DFT results

1. PuAm2O6 in P-3m1: r²SCAN (remark: One compound that might be among its lowest competing phases, Pu9AmO20 (structure by analogy, space group P-1, with 30 atoms in its primitive cell), went uncalculated, so the energy above the hull may be too low) energy above hull 1 meV/atom
2. VOBrCl in C2: r2SCAN+U+rVV10 mean Bader basin volume (V) 8.3 Å³, mean Bader basin volume (O) 13.8 Å³, mean Bader basin volume (Br) 30.8 Å³, mean Bader basin volume (Cl) 27.2 Å³
3. NiIr in R-3m: r²SCAN net magnetic moment 0.64 μB/atom
4. TaVSi in P-62m: r2SCAN + SOC magnetic anisotropy constant -4.01 MJ/m³, magnetic anisotropy energy -1.1 meV per magnetic atom, spin magnetisation 0.33 T
5. Na2MgGeCl6 in R3: r²SCAN energy above hull 50 meV/atom, cohesive energy 3.27 eV/atom, density 2.48 g/cm³
6. CrSnSe2 in P21/m: r2SCAN+rVV10 volume 23.3 Å³/atom
7. Sr4Ru4O11 in Pm: r²SCAN electrons per atom (filled shells, Ru 4d) 6.1, band centre from the Fermi level (filled shells, Ru 4d) -3.75 eV, electrons per atom (filled shells, O 2p) 5.0, band centre from the Fermi level (filled shells, O 2p) -4.57 eV
8. KZnCrF6 in P-31c: r2SCAN+U volume 15.2 Å³/atom
9. Sr3Pa2ZrN6 in C2/m: r²SCAN interband ε2 (3 eV) 3.7, interband ε2 (5 eV) 6.5
10. gaudefroyite (Ca4Mn3O3(BO3)3(CO3)): r2SCAN+U quadrupole coupling size (B) 2.61 MHz, highest NQR line (B) 1.30 MHz, field gradient Vzz (C) 3.16 ×10²¹ V/m², field gradient's asymmetry (C) 0.00
11. AgCuHg2F8 in P-1: r²SCAN net magnetic moment 0.00 μB/atom
12. C24H24N2O12 in P-1: r2SCAN+rVV10 hole mass (at 21° from [1−1−1]) 7.8 m_e, hole mass (at 5° from [101]) 10 m_e, hole mass (at 11° from [11−1]) 30 m_e
13. V5Ru6As in Immm: r²SCAN formation energy -0.31 eV/atom
14. YAl6Si18O2N30 in P1: HSE theoretical band gap 1.10 eV
15. SnSb (tin antimonide) in I4mm: r2SCAN+rVV10 formation energy -0.01 eV/atom
16. Ba8CuAu3 in R-3m: r2SCAN+rVV10 log moment slope with log volume -0.74, hydrostatic bulk modulus 12.3 GPa